| formula | symmetry | case | method | remark | ΔE_f [eV] |
|---|---|---|---|---|---|
| Ta2O5 | Pbam, No. 55 | neutral O-site vacancy (V_O) (site 1 of 3), Ta-rich limit, 28-atom supercell | DFT-LDA | - | 2.1 |
| Si2GeO6 | C2, No. 5 | neutral interstitial Si (Si_i), pure-element reservoirs, 36-atom supercell | DFT (PBE) | doubtful: it includes the strain energy of another functional's geometry | 2.3 |
| CoPt3Ge2Si2 | Pm, No. 6 | neutral Pt antisite on the Co site (Pt_Co), pure-element reservoirs, 32-atom supercell | SevenNet-l3i5 (machine-learned potential) | - | -0.4 |
| fcc Cu | - | neutral interstitial Cu (Cu_i), pure-element reservoirs, 27-atom supercell | MACE-MPA-0 (machine-learned potential) | - | 4.0 |
| TaNb3N4 | Pmm2, No. 25 | neutral Nb antisite on the Ta site (Nb_Ta), pure-element reservoirs, 32-atom supercell | TPSS | doubtful: it includes the strain energy of another functional's geometry | -0.2 |
| graphite (C) | P63/mmc | neutral O interstitial, 36-atom cell, from the pure elements | MACE-MPA-0 (machine-learned potential) | doubtful: it includes the strain energy of another functional's geometry | 2.2 |
| ε-Fe3N | - | neutral O in an interstitial position (O_i), Fe-rich limit, 24-atom supercell | DFT (PBE) | doubtful: the cell's symmetry or starting geometry may have kept it from a lower structure | 0.5 |
| Eu2AgCuP2 | P-6m2 | neutral Cu vacancy, 24-atom cell, from the pure elements | DFT (PBEsol) | - | 0.2 |
| In2GaP3 | P3m1 | neutral In vacancy (site 2 of 2), 24-atom cell, from the pure elements | DFT (PBEsol) | doubtful | 3.8 |
| α-LiAlO2 | - | neutral Li-site vacancy (V_Li), pure-element reservoirs, 28-atom supercell | MACE-MPA-0 (machine-learned potential) | - | 4.0 |
| MgCdTe2 | P3m1, No. 156 | neutral interstitial Mg (Mg_i), pure-element reservoirs, 36-atom supercell | DFT (PBEsol) | - | 0.6 |
| Mg2Sc | P63/mmc, No. 194 | neutral Ar in an interstitial position (Ar_i), Mg-rich limit, 24-atom supercell | r2SCAN meta-GGA | - | 4.8 |